Calculated properties

Calculations on the short-circuited Mo(110)/Pca2_1-Hf0.5Zr0.5O2(001)/Mo(110) heterostructure (8 cation planes thick, ordered alloy, bcc Mo strained to fit the film, abrupt single-domain model, polarization counted from cubic fluorite, with 1/2 F added for each outermost cation at its top interface, at the top electrode) with TASK on r2SCAN+rVV10 geometries (remark: the same calculation in r2SCAN+rVV10 missed its lab check; includes any change in the interface's bonding) yield an electron barrier with polarization pointing away from the electrode minus that with it pointing toward the electrode of -0.39 eV.
With r2SCAN+rVV10, we obtain for a shorted capacitor of tetragonal (P4mm) PbTiO3 (001) between Ru-ended RuAl(001) electrodes (17 cation planes thick, ending in TiO2, CsCl-type RuAl strained to fit the film, abrupt single-domain model) (remark: this method missed its lab check; the electrode is strained by up to 8.0%; carriers spilled into the film in r2SCAN+rVV10, so barriers and fields reflect a pinned band edge, not the interface; includes any change in the interface's bonding) an electron barrier with polarization pointing away from the electrode minus that with it pointing toward the electrode of 0.95 eV, a Φn(P away from electrode) − Φn(P toward electrode), scaled to a thick film of 1.14 eV and a screening length λ_eff of 0.055 Å.
With PBEsol with a finer k-mesh on r2SCAN+rVV10 geometries, we obtain for the short-circuited W(110)/Pca2_1-Hf0.5Zr0.5O2(001)/W(110) heterostructure (8 cation planes thick, ordered alloy, bcc W strained to fit the film, single domain, polarization counted from cubic fluorite, with Si in place of all the outermost cations at its top interface, at the bottom electrode) (remark: the same calculation in r2SCAN+rVV10 missed its lab check; an interface reacted; includes any change in the interface's bonding) an electron barrier with polarization pointing away from the electrode minus that with it pointing toward the electrode of -0.44 eV.
With RPBE on r2SCAN+rVV10 geometries, we obtain for a metal-ferroelectric-metal stack of (001)-oriented P4mm PbTiO3 and Pt(001) electrodes at zero bias (17 cation planes thick, ending in PbO, fcc Pt strained to fit the film, abrupt single-domain model, with Sr in place of all the outermost cations at its top interface, at the bottom electrode) (remark: the same calculation in r2SCAN+rVV10 missed its lab check; carriers spilled into the film in r2SCAN+rVV10, so barriers and fields reflect a pinned band edge, not the interface; includes any change in the interface's bonding) an electron barrier with polarization pointing away from the electrode minus that with it pointing toward the electrode of 0.25 eV.
Calculations on a shorted FeCAP made of (001)-oriented Pca21 Hf0.5Zr0.5O2 and (111)-oriented, titanium-terminated TiN electrodes (8 cation planes thick, ordered alloy, rock-salt TiN strained to fit the film, abrupt single-domain model, polarization counted from cubic fluorite, with 1/2 O added for each outermost cation at its top interface, at the top electrode) with PBEsol on r2SCAN+rVV10 geometries (remark: the same calculation in r2SCAN+rVV10 missed its lab check; includes any change in the interface's bonding) yield an electron barrier with polarization pointing away from the electrode minus that with it pointing toward the electrode of 0.17 eV.
With TASK on r2SCAN+rVV10 geometries, we obtain for a short-circuited thin-film capacitor of (001)-oriented P4mm BaTiO3 contacted by the RuO2 planes of two SrRuO3(001) electrodes (17 cation planes thick, ending in BaO, cubic perovskite SrRuO3 strained to fit the film, abrupt single-domain model, with Sr in place of all the outermost cations at its top interface, at the bottom electrode) (remark: the same calculation in r2SCAN+rVV10 missed its lab check; sensitive to spin; includes any change in the interface's bonding) an electron barrier with polarization pointing away from the electrode minus that with it pointing toward the electrode of 0.82 eV.
With r2SCAN+rVV10, we obtain for a shorted FeCAP made of (001)-oriented Pca21 Hf0.5Zr0.5O2 and (111)-oriented, niobium-terminated NbN electrodes (8 cation layers, ordered alloy, rock-salt NbN strained to match the film, abrupt interfaces, single domain, polarization referenced to cubic fluorite) (remark: this method missed its lab check; an electrode reconstructed; includes any change in the interface's bonding) an electron barrier with polarization pointing away from the electrode minus that with it pointing toward the electrode of 0.65 eV, a Φn(P away from electrode) − Φn(P toward electrode), scaled to a thick film of 0.77 eV and a screening length λ_eff of 0.062 Å.
With LDA on r2SCAN+rVV10 geometries, we obtain for a shorted capacitor of polar (Pca21) Hf0.5Zr0.5O2 (001) between Si-ended CoSi2(001) electrodes (6 cation planes thick, ordered alloy, fluorite-type CoSi2 strained to fit the film, abrupt single-domain model, polarization counted from cubic fluorite) (remark: the same calculation in r2SCAN+rVV10 missed its lab check; the electrode is strained by up to 5.1%; the film is so thin that its interfaces distort its middle; includes any change in the interface's bonding) an electron barrier with polarization pointing away from the electrode minus that with it pointing toward the electrode of 0.05 eV.
With r2SCAN+rVV10, we obtain for a shorted MFM capacitor with a Pca21 ZrO2(001) ferroelectric layer and SrVO3(001) electrodes (SrO termination) (8 cation planes thick, cubic perovskite SrVO3 strained to fit the film, abrupt single-domain model, polarization counted from cubic fluorite) (remark: this method missed its lab check; the electrode is strained by up to 6.3%; sensitive to spin; includes any change in the interface's bonding) an electron barrier with polarization pointing away from the electrode minus that with it pointing toward the electrode of -0.21 eV, a Φn(P away from electrode) − Φn(P toward electrode), scaled to a thick film of -0.19 eV and a screening length λ_eff of -0.015 Å.
Calculations on a shorted capacitor of polar (Pca21) Hf0.5Zr0.5O2 (001) on Ti-ended TiN(111) and under W(110) (8 cation planes thick, ordered alloy, rock-salt TiN and bcc W strained to fit the film, abrupt single-domain model, polarization counted from cubic fluorite, at the top electrode) with PBEsol on r2SCAN+rVV10 geometries (remark: the same calculation in r2SCAN+rVV10 missed its lab check; includes any change in the interface's bonding) yield an electron barrier with polarization pointing away from the electrode minus that with it pointing toward the electrode of -0.49 eV.
Calculations on a short-circuited thin-film capacitor of (001)-oriented P4mm PbTiO3 contacted by the IrO2 planes of two SrIrO3(001) electrodes (17 cation-containing layers, PbO facing the electrodes, cubic SrIrO3 perovskite strained into registry with the film, atomically abrupt, monodomain) with RPBE on r2SCAN+rVV10 geometries (remark: the same calculation in r2SCAN+rVV10 missed its lab check; a band edge is near the Fermi level in r2SCAN+rVV10, so carriers may spill into the film; includes any change in the interface's bonding) yield an electron barrier with polarization pointing away from the electrode minus that with it pointing toward the electrode of 1.02 eV.
Calculations on a short-circuited Pd(110)/wurtzite AlN(0001)/Pd(110) capacitor (tFE = 8 cation layers, Pd (FCC) strained to match the FE, single domain, abrupt metal/FE interfaces) with PBEsol on r2SCAN+rVV10 geometries (remark: the same calculation in r2SCAN+rVV10 missed its lab check; includes any change in the interface's bonding) yield an electron barrier with polarization pointing away from the electrode minus that with it pointing toward the electrode of 0.82 eV.
With spin-polarized r2SCAN+rVV10 on geometries relaxed without spin, we obtain for a short-circuited Pt(111)/wurtzite Al0.67Sc0.33N(0001)/Pt(111) capacitor (8 cation planes thick, ordered alloy with zigzag chains of the rarer cation, fcc Pt strained to fit the film, abrupt single-domain model, with 1/3 N added for each outermost cation at its top interface, at the bottom electrode) (remark: the same calculation in r2SCAN+rVV10 missed its lab check; includes any change in the interface's bonding) an electron barrier with polarization pointing away from the electrode minus that with it pointing toward the electrode of -0.31 eV.
With RPBE on r2SCAN+rVV10 geometries, we obtain for a short-circuited thin-film capacitor of (001)-oriented P4mm PbTiO3 contacted by the RuO2 planes of two SrRuO3(001) electrodes (17 cation-containing layers, PbO facing the electrodes, cubic SrRuO3 perovskite strained into registry with the film, atomically abrupt, monodomain) (remark: the same calculation in r2SCAN+rVV10 missed its lab check; a band edge is near the Fermi level in r2SCAN+rVV10, so carriers may spill into the film; includes any change in the interface's bonding) an electron barrier with polarization pointing away from the electrode minus that with it pointing toward the electrode of 1.22 eV.
With RPBE on r2SCAN+rVV10 geometries, we obtain for a short-circuited Al(111)/wurtzite Al0.67Sc0.33N(0001)/Al(111) capacitor (8 cation planes thick, ordered alloy with zigzag chains of the rarer cation, fcc Al strained to fit the film, abrupt single-domain model, with 1/3 N removed for each outermost cation at its top interface, at the top electrode) (remark: the same calculation in r2SCAN+rVV10 missed its lab check; an electrode reconstructed; includes any change in the interface's bonding) an electron barrier with polarization pointing away from the electrode minus that with it pointing toward the electrode of 0.24 eV.
With r2SCAN+rVV10, we obtain for the short-circuited Ta(110)/Pca2_1-ZrO2(001)/Ta(110) heterostructure (8 cation monolayers, bcc tantalum epitaxially strained to the film, atomically sharp interfaces, single domain, P measured from cubic fluorite) (remark: this method missed its lab check; includes any change in the interface's bonding) an electron barrier with polarization pointing away from the electrode minus that with it pointing toward the electrode of -0.21 eV, a Φn(P away from electrode) − Φn(P toward electrode), scaled to a thick film of -0.20 eV and a screening length λ_eff of -0.016 Å.